{"compound": "GaN (10-10) slab with every top Ga bonded to one F and every top N to one H, after 3.0 N/nm² were exchanged, each N for 3 F", "system": "0.99 nm² cell", "method": "r2SCAN+rVV10", "remark": "a rebuilt layer, which a real surface needn't reach; from a provisional projection", "mean ICOHP of the intact back bonds to N before the modification (surface Ga bonded to 1 F of the added atoms) [eV]": -5.65, "mean ICOHP of the intact back bonds to N after the modification (surface Ga bonded to 1 F of the added atoms) [eV]": -5.74}